formula & symmetry & case & theory & remark & result \\
\hline
hexagonal lanthanum sesquioxide & - & lanthanum-site cobalt & DD-RSH-CAM & - & shortest Co–O bond length, q = -4 2.05 Å; cobalt displacement from the lattice site in the -4 charge state 1.07 Å \\
orthorhombic ordered Mg$_{0.5}$Zn$_{0.5}$O & No. 26 & magnesium-site cobalt, ordered phase of the alloy & HSE06 hybrid DFT & - & shortest Co–O bond length, q = +1 1.86 Å; cobalt displacement from the lattice site in the +1 charge state 0.01 Å; shortest Co–O bond length, q = 0 1.97 Å; cobalt displacement from the lattice site in the 0 charge state 0.01 Å \\
Pb2ZrTiO6 & R3m & Co on Zr's site & r2SCAN meta-GGA & this charge state isn't settled & shortest Co–O bond length, q = +4 1.79 Å; cobalt displacement from the lattice site in the +4 charge state 0.21 Å; shortest Co–O bond length, q = +1 1.78 Å; cobalt displacement from the lattice site in the +1 charge state 0.24 Å; shortest Co–O bond length, q = 0 1.83 Å; cobalt displacement from the lattice site in the 0 charge state 0.25 Å \\